{"compound": "the gas-phase ligand exchange CrO2Cl2 + SiH3N(CH3)2 → CrO2(N(CH3)2)Cl + SiH3Cl", "method": "PW6B95-D3(BJ)//ωB97X-D3(BJ)", "remark": "not checked against measurements", "enthalpy barrier at 298 K with respect to the free reactants on the singlet potential energy surface [kJ/mol]": 23.9}
{"compound": "homogeneous gas reaction in which IrCl₃ oxidatively adds CH₃OH to afford IrH(CH₃O)Cl₃", "method": "PBE0-D3(BJ)//ωB97X-D3(BJ)", "remark": "the same calculation in ωB97M-V missed its lab check on activation energies; strong spin-orbit coupling is left out", "H(TS) − H(separated reactants) at 298 K on the triplet (S = 1) surface [kJ/mol]": 38.6}
{"compound": "reaction of SnClI₃ with HI to form SnI₄ and HCl in the gas phase", "method": "PW6B95-D3(BJ)//ωB97X-D3(BJ)", "remark": "the same calculation in ωB97M-V missed its lab check on activation energies", "enthalpy barrier at 298 K with respect to the free reactants on the singlet potential energy surface [kJ/mol]": 69.8}
{"compound": "ligand redistribution TiF₄(g) + SiCl(CH₃)₃(g) → TiClF₃(g) + SiF(CH₃)₃(g)", "method": "PW6B95-D3(BJ)//ωB97X-D3(BJ)", "remark": "not checked against measurements", "enthalpy barrier at 298 K with respect to the free reactants on the singlet potential energy surface [kJ/mol]": 65.1}
{"compound": "reaction of NbF₅ with HBr to form NbBrF₄ and HF in the gas phase", "method": "CCSD(T)//ωB97X-D3(BJ)", "remark": "the same calculation in ωB97M-V missed its lab check on activation energies; the saddle lies below the separated products; its basis overbinds saddles with such heavy atoms, so the barrier is probably too low", "enthalpy barrier at 298 K with respect to the free reactants on the singlet potential energy surface [kJ/mol]": 26.0}
{"compound": "the gas-phase protolysis B(CH3)3 + HI → BI(CH3)2 + CH4", "method": "ωB97M-V//ωB97X-D3(BJ)", "remark": "this method missed its lab check on activation energies", "enthalpy barrier at 298 K with respect to the free reactants on the singlet potential energy surface [kJ/mol]": 71.7}
{"compound": "the gas-phase silylation Mo((CH3)3CN)2Cl2 + SiH4 → Mo((CH3)3CN)2(SiH3)Cl + HCl", "method": "PW6B95-D3(BJ)//ωB97X-D3(BJ)", "remark": "not checked against measurements", "enthalpy barrier at 298 K with respect to the free reactants on the singlet potential energy surface [kJ/mol]": 124.3}
{"compound": "reaction of SiH₂FI with HF to form SiH₂F₂ and HI in the gas phase", "method": "PBE0-D3(BJ)//ωB97X-D3(BJ)", "remark": "the same calculation in ωB97M-V missed its lab check on activation energies", "enthalpy barrier at 298 K with respect to the free reactants on the singlet potential energy surface [kJ/mol]": 77.6}